compound, space group, case, method, r2SCAN-calculated critical temperature for superconductivity at a hole doping level of 0.1 per atom [K], "Tc (anisotropic, r2SCAN, 0.1 holes/atom) [K]", "λ (r2SCAN, 0.1 holes/atom)", r2SCAN ωln for hole doping of 0.1 per atom [meV], experimental value
GaAlN2, I-42d, "carriers: holes, per-atom: 0.1", DFT (r2SCAN), 0.1, 0.1, 0.29, 38.6, -
Na2Sn2S3, Cm, "carriers: holes, per-atom: 0.1", DFT (r2SCAN), 5.6, 5.8, 1.12, 6.0, -
HgTe2, P-42_1m, "carriers: holes, per-atom: 0.1", DFT (r2SCAN), 1.0, 1.0, 0.59, 4.6, -
Sr4HgCdSn2, R-3m, "carriers: holes, per-atom: 0.1", DFT (r2SCAN), 0.0, 0.0, 0.32, 6.7, -
AgGaSnSiP4, I-4, "carriers: holes, per-atom: 0.1", DFT (r2SCAN), 8.0, 8.4, 0.80, 15.8, -
3C-carborundum, -, "carriers: holes, per-atom: 0.1", DFT (r2SCAN), 1.6, 1.6, 0.37, 58.8, "SiC (3C, F-43m): superconducting temperature = 1.4 K (heavily boron-doped bulk, effective B concentration above 1e21 cm-3, approximate)"
aluminium antimonide, Cm, "carriers: holes, per-atom: 0.1", DFT (r2SCAN), 4.4, 4.7, 0.75, 10.5, -
ZnTe, F-43m, "carriers: holes, per-atom: 0.1", DFT (r2SCAN), 0.0, 0.0, 0.27, 9.2, -
MgZnGe2P4, I-4, "carriers: holes, per-atom: 0.1", DFT (r2SCAN), 2.8, 3.2, 0.54, 17.8, -
RuAsSe, Pc, "carriers: holes, per-atom: 0.1", DFT (r2SCAN), 11.7, 12.8, 0.97, 15.0, -
dimagnesium silicide, Fm-3m, "carriers: holes, per-atom: 0.1", DFT (r2SCAN), 0.0, 0.0, 0.20, 25.3, -
MgZn3Si4P8, P-4, "carriers: holes, per-atom: 0.1", DFT (r2SCAN), 9.9, 10.9, 0.77, 21.3, -